Simulation summary

the reaction cyclo[BBB]* → BBB* on Rh(211)
functional: optB88-vdW//rev-vdW-DF2
remark: the same calculation in rev-vdW-DF2 missed its lab check; the saddle has no imaginary mode on a rigid slab; the barrier may be too low, as DFT didn't follow the whole path
energy barrier for the surface reaction from the adsorbed initial state: 0.05 eV

elementary reaction Si₂H₆* → SiH₃SiH₂* + H* on the Si-terminated (111) surface of C54-phase TiSi₂ at a preadsorbed Br coverage of 8.8 nm⁻², periodic surface cell of 1.36 square nanometres
functional: rev-vdW-DF2
remark: this method missed its lab check on clean surfaces' barriers; the surface itself rearranges; the layer has a lower arrangement that the search missed; the search may have missed a lower arrangement of the layer; may include a further rebuilding of the surface; the layer is metastable
energy barrier for the surface reaction from the adsorbed initial state: 1.41 eV

NH₂(ads) → NH(ads) + H(ads) on Ir(211) with a preadsorbed NH density of 9.1 nm⁻², periodic surface cell of 1.09 square nanometres
functional: r²SCAN+rVV10//rev-vdW-DF2
remark: the same calculation in rev-vdW-DF2 missed its lab check on clean surfaces' barriers; the layer rearranges into a higher form than its reference, and a lower one may exist
energy barrier for the surface reaction from the adsorbed initial state: 1.22 eV
transition-state energy relative to the separately adsorbed products: 0.59 eV
transition-state energy relative to that on the clean surface, both referenced to the gas phase: 0.94 eV

reaction CHCC* → CH* + C2* on Mo/Si-terminated tetragonal MoSi2(110)
functional: r²SCAN+rVV10//rev-vdW-DF2
remark: the same calculation in rev-vdW-DF2 missed its lab check; the saddle has no imaginary mode on a rigid slab; a much lower path may exist
energy barrier for the surface reaction from the adsorbed initial state: 1.34 eV

decomposition of adsorbed CH₃C(CH₂)O to adsorbed CH₃CO and adsorbed CH₂ on the Mo(110) surface
functional: rev-vdW-DF2
remark: this method missed its lab check
energy barrier for the surface reaction from the adsorbed initial state: 0.69 eV

CH₂NH₂(ads) → CH₂(ads) + NH₂(ads) on δ-Ni₂Si(100) with Ni termination, axes b < a < c
functional: optB88-vdW//rev-vdW-DF2
remark: the same calculation in rev-vdW-DF2 missed its lab check
energy barrier for the surface reaction from the adsorbed initial state: 1.17 eV

reaction Ru(C6H6)(chd)* → Ru(cyclo[CCHCHCHCHCH])(chd)* + H* on Ru(0001) precovered with 7.5 NH per nm², 1.59 nm² cell, chd: 1,3-cyclohexadiene
functional: rev-vdW-DF2
remark: this method missed its lab check on clean surfaces' barriers
energy barrier for the surface reaction from the adsorbed initial state: 0.94 eV
apparent activation barrier, referenced to the gas-phase reactant: 0.11 eV

reaction Al(N(CH3)2)2(acac)* → Al(N(CH3)2)2* + acac* on Al-terminated RuAl(100), acac: acetylacetonate
functional: RPBE//rev-vdW-DF2
energy barrier for the surface reaction from the adsorbed initial state: 1.75 eV
apparent activation barrier, referenced to the gas-phase reactant: 0.61 eV

reaction Mo((CH3)3CN)(N(CH3)2)2* → Mo((CH3)3CN)(N(CH3)2)* + N(CH3)2* on Si-terminated Mo3Si(110)
functional: rev-vdW-DF2
remark: this method missed its lab check
energy barrier for the surface reaction from the adsorbed initial state: 0.36 eV

reaction B2* → 2 B* on Al-terminated γ-TiAl(110)
functional: RPBE//rev-vdW-DF2
remark: the saddle has no imaginary mode on a rigid slab; the barrier may be too low, as DFT didn't follow the whole path
energy barrier for the surface reaction from the adsorbed initial state: 1.61 eV

splitting of CH₂C(C)CH₂* into CH₂CC* and CH₂* on the Al₃Ta(110) surface with aluminum as the outermost layer
functional: rev-vdW-DF2
remark: this method missed its lab check
energy barrier for the surface reaction from the adsorbed initial state: 1.46 eV

loss of one H atom from adsorbed (CH₃)₃CNH₂ to the Cu(111) surface, leaving CH₃C(CH₂)(CH₃)NH₂* and H*
functional: r²SCAN+rVV10//rev-vdW-DF2
remark: the same calculation in rev-vdW-DF2 missed its lab check
energy barrier for the surface reaction from the adsorbed initial state: 1.42 eV
apparent activation barrier, referenced to the gas-phase reactant: 0.29 eV

cyclo[C(CH)CCHCHCH]* → cyclo[C(CH)CCCHCH]* + H* on Si-terminated PtSi(011) (b < a < c)
functional: r²SCAN+rVV10//rev-vdW-DF2
remark: the same calculation in rev-vdW-DF2 missed its lab check
energy barrier for the surface reaction from the adsorbed initial state: 2.36 eV

the reaction AlH2Br* → AlHBr* + H* on Al/Sc-terminated Al3Sc(111)
functional: r²SCAN+rVV10//rev-vdW-DF2
remark: the same calculation in rev-vdW-DF2 missed its lab check
energy barrier for the surface reaction from the adsorbed initial state: 0.00 eV
apparent activation barrier, referenced to the gas-phase reactant: -1.92 eV

the reaction CH3C* → CH3* + C* on Si-terminated tetragonal WSi2(112)
functional: RPBE//rev-vdW-DF2
energy barrier for the surface reaction from the adsorbed initial state: 2.28 eV

the reaction SiHN(C(CH3)(NCH(CH3)2))(CH(CH3)2)* → SiN(C(CH3)(NCH(CH3)2))(CH(CH3)2)* + H* on Co/Si-terminated CoSi(100)
functional: r²SCAN+rVV10//rev-vdW-DF2
remark: the same calculation in rev-vdW-DF2 missed its lab check; the slab's lower magnetic state isn't used
energy barrier for the surface reaction from the adsorbed initial state: 0.40 eV

reaction Ni(CH2CHCH2)(Cp)* → Ni(CH2CHCH2)* + (Cp)* on Ni/Si-terminated NiSi(111)
functional: optB88-vdW//rev-vdW-DF2
remark: the same calculation in rev-vdW-DF2 missed its lab check; DFT didn't follow the whole path
energy barrier for the surface reaction from the adsorbed initial state: 0.41 eV
apparent activation barrier, referenced to the gas-phase reactant: -1.63 eV

reaction tmeda* → CH3N(CH3)CH2CHN(CH3)CH3* + H* on Al/Ni-terminated NiAl(110), tmeda: tetramethylethylenediamine
functional: r²SCAN+rVV10//rev-vdW-DF2
remark: the same calculation in rev-vdW-DF2 missed its lab check
energy barrier for the surface reaction from the adsorbed initial state: 1.14 eV
apparent activation barrier, referenced to the gas-phase reactant: -0.43 eV

loss of one H atom from adsorbed AlH₂I to the surface, forming AlHI* and H*, on Al-terminated CuAl₂(001) (θ phase)
functional: r²SCAN+rVV10//rev-vdW-DF2
remark: the same calculation in rev-vdW-DF2 missed its lab check
energy barrier for the surface reaction from the adsorbed initial state: 0.54 eV
apparent activation barrier, referenced to the gas-phase reactant: -1.59 eV

decomposition of chemisorbed or physisorbed C₂H₅ to surface-bound C₂H₄ and H on N/Ti-terminated TiN(100)
functional: RPBE//rev-vdW-DF2
energy barrier for the surface reaction from the adsorbed initial state: 1.31 eV

SiHN(CH₃)₂* -> SiN(CH₃)₂* + H* on RhSi(011) with the MnP structure, Si-terminated, in the b < a < c setting
functional: RPBE//rev-vdW-DF2
energy barrier for the surface reaction from the adsorbed initial state: 0.43 eV

the reaction PO* → O* + P* on Al/Ir-terminated IrAl(110)
functional: rev-vdW-DF2
remark: this method missed its lab check
energy barrier for the surface reaction from the adsorbed initial state: 0.58 eV

reaction ZrBr3* → ZrBr2* + Br* on Si-terminated ZrSi2(021) (axes c < a < b)
functional: optB88-vdW//rev-vdW-DF2
remark: the same calculation in rev-vdW-DF2 missed its lab check
energy barrier for the surface reaction from the adsorbed initial state: 0.69 eV

dissociation of adsorbed Ti(C₂H₅)F₃ into Ti(C₂H₄)F₃* and H* on Al-terminated Al₃Ti(110)
functional: optB88-vdW//rev-vdW-DF2
remark: the same calculation in rev-vdW-DF2 missed its lab check; the barrier may be too low, as DFT didn't follow the whole path
energy barrier for the surface reaction from the adsorbed initial state: 0.76 eV

formation of cyclo[C(CH₂)CCHCHCH]* and H* from cyclo[C(CH₂)CHCHCHCH]* on the Pt(111) facet
functional: RPBE//rev-vdW-DF2
energy barrier for the surface reaction from the adsorbed initial state: 1.59 eV
apparent activation barrier, referenced to the gas-phase reactant: 0.06 eV

Mo(NH₂)F* → MoF* + NH₂* on the Mo/N-terminated β-Mo₂N(001) surface
functional: r²SCAN+rVV10//rev-vdW-DF2
remark: the same calculation in rev-vdW-DF2 missed its lab check
energy barrier for the surface reaction from the adsorbed initial state: 1.06 eV

reaction Ta(N(CH3)2)3(NH2)* → Ta(N(CH3)2)3* + NH2* on N-terminated ε-TaN(10-11)
functional: optB88-vdW//rev-vdW-DF2
remark: the same calculation in rev-vdW-DF2 missed its lab check; a much lower path may exist
energy barrier for the surface reaction from the adsorbed initial state: 1.27 eV

dissociation of adsorbed SiHN(CH₃)₂ into SiN(CH₃)₂* and H* on Si-terminated TaSi₂(101̄2)
functional: optB88-vdW//rev-vdW-DF2
remark: the same calculation in rev-vdW-DF2 missed its lab check
energy barrier for the surface reaction from the adsorbed initial state: 0.22 eV

decomposition of chemisorbed or physisorbed AlCl₄ to surface-bound AlCl₃ and Cl on Al/Rh-terminated RhAl(110)
functional: rev-vdW-DF2
remark: this method missed its lab check
energy barrier for the surface reaction from the adsorbed initial state: 0.49 eV

CH₃C* dissociation into CH₃* and C* on the Ru/Si-terminated (110) surface of CsCl-type RuSi
functional: optB88-vdW//rev-vdW-DF2
remark: the same calculation in rev-vdW-DF2 missed its lab check
energy barrier for the surface reaction from the adsorbed initial state: 1.76 eV

IrI₃* → IrI₂* + I* step on the Si-terminated IrSi(011) slab (axes b < a < c)
functional: r²SCAN+rVV10//rev-vdW-DF2
remark: the same calculation in rev-vdW-DF2 missed its lab check
energy barrier for the surface reaction from the adsorbed initial state: 0.34 eV

reaction Al(iPr-amd)I* → Al(iPr-amd)* + I* on Al/Co-terminated CoAl(110), iPr-amd: N,N'-diisopropylacetamidinate
functional: rev-vdW-DF2
remark: this method missed its lab check; a bond is so stretched that an adsorbate may be little more than its pieces
energy barrier for the surface reaction from the adsorbed initial state: 0.42 eV